| Crystal | Space group | System | experiment | Method | Remark | Result |
|---|---|---|---|---|---|---|
| unsupported (100) nanosheet comprising 6 cationic layers of m-HfO2 (P21/c) | - | adsorbate-free (1 × 2) surface unit cell | - | HSE06 on r2SCAN+rVV10 geometries | not checked against measurements | surface energy (mean of both faces) 1.82 J/m²; energy relative to the bulk monoclinic (P21/c) phase 515.5 meV per cation; magnitude of the difference between its faces' vacuum levels 0.00 eV |
| CuAl(001) surface | C2/m | outer planes as cut: Al/Al/Cu2/AlCu at depths of 0.0/0.2/1.5/2.8 Å, axes: 12.1 × 4.1 × 6.9 Å | - | rev-vdW-DF2 | not checked against measurements | surface energy (at mid-range chemical potentials) 1.59 J/m²; surface energy (Al-poor limit) 1.62 J/m²; surface energy (Al-rich limit) 1.56 J/m² |
| a free-standing (100) film of 6 cation layers cut from θ (C2/m) Al2O3 | - | indexed on a 11.8 × 2.9 × 5.6 Å cell, at +2% biaxial strain, bare | - | HSE06 on r2SCAN+rVV10 geometries | not checked against measurements | surface energy (mean of both faces, relative to the equally strained crystal) 0.77 J/m²; energy relative to the bulk α (corundum, R-3c) phase without strain 197.6 meV per cation; energy of the equally strained crystal that it was cut from relative to the bulk α (corundum, R-3c) phase without strain 61.6 meV per cation; magnitude of the difference between its faces' vacuum levels 0.00 eV |
| freestanding ZrO2 membrane with (112) faces and 8 cation layers, derived from the tetragonal P42/nmc polymorph | - | hkl in the 3.6 × 3.6 × 5.2 Å cell setting, NH-for-O substitution at 3 per 37 Å² on each face | - | LDA on r2SCAN+rVV10 geometries | not checked against measurements | surface energy (mean of both faces, relative to the crystal and free NH3 and H2O at 0 K) 2.88 J/m²; energy relative to the bulk monoclinic (P21/c) phase and free NH3 and H2O at 0 K 885.3 meV per cation; energy of the crystal that it was cut from relative to the bulk monoclinic (P21/c) phase 54.7 meV per cation; energy change from the bare film (per O replaced by NH, taking up NH3 and giving off H2O, negative if favorable) 0.832 eV |
| free-standing (100)-cut membrane of rutile-structured TiO2 (P42/mnm) comprising 6 cationic layers | - | bare surfaces | - | one-shot HSE06 on r2SCAN+rVV10 orbitals and geometries | not checked against measurements | surface energy (mean of both faces) 0.75 J/m² |
| ZrAl3(101) surface | I4/mmm | outer planes as cut: Al/Al/Zr/Al at depths of 0.0/0.5/1.0/1.5 Å, axes: 4.0 × 4.0 × 17.3 Å | - | rev-vdW-DF2 | not checked against measurements | surface energy (at mid-range chemical potentials) 1.78 J/m²; surface energy (Al-poor limit) 1.73 J/m²; surface energy (Al-rich limit) 1.82 J/m² |
| Co(11-26) surface | P63/mmc | miscut from (0001), without reconstruction | Co (phase not stated): mean surface energy 2.282 J/m² (high temperature, printed temperature unit doubtful) | GGA-PBEsol | not checked against measurements | surface energy 3.05 J/m² |
| a free-standing (01-12) film of 4 cation layers cut from α (corundum, R-3c) Ga2O3 | - | indexed on a 5.0 × 5.0 × 13.4 Å cell, bare | - | one-shot HSE06 on r2SCAN+rVV10 orbitals and geometries | not checked against measurements | surface energy (mean of both faces) 1.36 J/m²; energy relative to the bulk β (C2/m) phase 635.0 meV per cation; energy of the crystal that it was cut from relative to the bulk β (C2/m) phase 72.4 meV per cation |
| Ti5Si3(10-10) surface | P63/mcm | outer planes as cut: Si2/Si2/Ti2/Ti2 at depths of 0.0/1.4/1.8/2.3 Å | - | optB88-vdW//rev-vdW-DF2 | not checked against measurements | surface energy (at mid-range chemical potentials) 3.50 J/m² |
| free-standing (100) film of 6 cation layers cut from body-centred tetragonal (P42/mnm) GaN | - | Miller indices referred to a 5.5 × 5.5 × 3.2 Å cell, clean surface | - | r2SCAN on r2SCAN+rVV10 geometries | not checked against measurements | surface energy (mean of both faces) 1.29 J/m²; energy relative to the bulk wurtzite (P63mc) phase 347.7 meV per cation; energy of the crystal that it was cut from relative to the bulk wurtzite (P63mc) phase 112.8 meV per cation; magnitude of the difference between its faces' vacuum levels 0.00 eV |
| Cu | Fm-3m | (5 -1 1) free surface, miscut from (100), without reconstruction | - | GGA-PBEsol | not checked against measurements | surface energy 1.89 J/m² |
| freestanding Hf0.5Zr0.5O2 membrane with (101) faces and 5 cation layers, derived from the tetragonal P42/nmc polymorph | - | indexed on a 3.6 × 3.6 × 5.2 Å cell, Hf and Zr in alternate planes, in-plane lattice relaxed, with areas as cut, bare | - | r2SCAN+rVV10 | not checked against measurements | surface energy (mean of both faces) 1.35 J/m²; energy relative to the bulk monoclinic (P21/c) phase 473.6 meV per cation; energy of the crystal that it was cut from relative to the bulk monoclinic (P21/c) phase 94.9 meV per cation; magnitude of the difference between its faces' vacuum levels 0.14 eV |